r2SCAN predicts that Sc3Ga2AlN6 in Cm (at 12 GPa) has a m_h* (harmonic average over directions) of 0.598 m0.

PBE predicts that Ba2SnTiO6 in P4/mmm (remark: doubtful) has a m_h* (harmonic average over directions) of 1.293 m0.